Simulation summary

formula & space group & system & method & remark & result \\
\hline
ordered ZnSe0.5S0.5 & P3m1 & +2% uniaxial strain along [11-20], other dimensions held & PET-OMat-S (machine-learned potential) & - & ΔE vs. the undeformed cell 2.776 meV/atom; tension-positive uniaxial stress 1.977 GPa \\
AgLaO2 & R-3m & -2% uniaxial strain along [0001] & DFT-LDA & - & ΔE vs. the undeformed cell 3.626 meV/atom; tension-positive uniaxial stress -3.037 GPa \\
ordered MnSi0.5Ge0.5 & P21 & +3.38% shear strain between [100] and [010] & MACE-MPA-0 (machine-learned potential) & - & ΔE vs. the undeformed cell 4.255 meV/atom; stress in shear 3.204 GPa \\
NbAlSr2O6 & P4/mmm & -0.8% biaxial strain in the (001) plane & DFT-LDA & - & ΔE vs. the undeformed cell 2.108 meV/atom; average of the two in-plane principal stresses (tension taken as positive) -3.516 GPa \\
Al2Ga3InN6 & P3m1 & -2.4% biaxial strain in the (0001) plane & PET-MAD-S 1.6 (machine-learned potential) & - & ΔE vs. the undeformed cell 17.39 meV/atom; average of the two in-plane principal stresses (tension taken as positive) -10.24 GPa \\
ordered Ge0.5Si0.5O2 & Cmmm & +2% uniaxial strain along [010] & revPBE & doubtful: it includes the strain energy of another functional's geometry & ΔE vs. the undeformed cell -4.295 meV/atom \\
CuNiMn2 & R3m & +3.6% shear strain between [0001] and [11-20] & MACE-MPA-0 (machine-learned potential) & - & ΔE vs. the undeformed cell 2.712 meV/atom; stress in shear 2.158 GPa \\
ordered Ge0.25Si0.75O2 & C2/m & -2.4% biaxial strain in the (001) plane, other dimensions held & rigid-ion Morse (force field) & - & ΔE vs. the undeformed cell 24.76 meV/atom; average of the two in-plane principal stresses (tension taken as positive) -20.21 GPa \\